Calculated properties

When KNaZn2P2 (space group No. 164) is calculated with r2SCAN meta-GGA, the directionally averaged hole effective mass (harmonic mean) is 0.234 m_0.
When BeZn3SeTe2S (space group No. 25) is calculated with r2SCAN meta-GGA, the directionally averaged hole effective mass (harmonic mean) is 0.295 m_0, the highest Gamma-point phonon wavenumber of the calculated cell is 475.5 cm-1 and the mixing energy relative to BeZn3SeTe3 and BeZn3SeS3 in the Pmm2 structure is 35.28 meV atom⁻¹.
We ran r2SCAN meta-GGA on HgMgZnS3 (space group No. 8) and found that its directionally averaged hole effective mass (harmonic mean) is 0.466 m_0, its highest Gamma-point phonon wavenumber of the calculated cell is 362.0 cm-1 and its mixing energy relative to HgZn2S3 and HgMg2S3 in the R3m structure is 5.597 meV atom⁻¹.
When BaPbF4 (space group P4/mmm) is calculated with SG4, the directionally averaged hole effective mass (harmonic mean) is 2.849 m_0.
When Rb2Li2SeTe (space group No. 99) is calculated with DFT (PBEsol) (remark: doubtful), the directionally averaged hole effective mass (harmonic mean) is 0.796 m_0.
We ran HISS on AuCuF6 (space group No. 148) (remark: doubtful) and found that its directionally averaged hole effective mass (harmonic mean) is 0.467 m_0.
We ran MGGAC on Cs2ThAu2Se4 (space group No. 12) (remark: doubtful) and found that its directionally averaged hole effective mass (harmonic mean) is 0.687 m_0.
We ran HSE06 hybrid DFT on Cu2CdSnSe3S (space group No. 8) and found that its directionally averaged hole effective mass (harmonic mean) is 0.417 m_0 and its mixing energy relative to Cu2CdSnSe4 and Cu2CdSnS4 in the I-42m structure is 2.590 meV atom⁻¹.
We ran r2SCAN+rVV10 on Pb2Sn2Se3Te (space group No. 8) (remark: doubtful: the gap is so narrow that the bands may be inverted) and found that its directionally averaged hole effective mass (harmonic mean) is 0.111 m_0.
When Rb4IBr3F4 (space group Amm2) is calculated with AM05, the directionally averaged hole effective mass (harmonic mean) is 2.090 m_0.
We ran GLLB-SC on HgZn3S3Se (space group P3m1) and found that its directionally averaged hole effective mass (harmonic mean) is 0.409 m_0.
When NaAg3SiSe4 (space group P-43m) is calculated with r2SCAN meta-GGA, the directionally averaged hole effective mass (harmonic mean) is 0.677 m_0.
When Cs2Rb4OTe2 (space group No. 12) is calculated with r2SCAN+D3(BJ)-ATM (remark: doubtful), the directionally averaged hole effective mass (harmonic mean) is 4.563 m_0.
When SnSi2Ge3N8 (space group No. 6) is calculated with mBEEF (remark: doubtful), the directionally averaged hole effective mass (harmonic mean) is 1.501 m_0.
When InSeF (space group No. 12) is calculated with r2SCAN+D3(BJ), the directionally averaged hole effective mass (harmonic mean) is 0.697 m_0.
We ran PBEsol+D3 on KRbCl2F2 (space group No. 63) (remark: doubtful) and found that its directionally averaged hole effective mass (harmonic mean) is 3.092 m_0.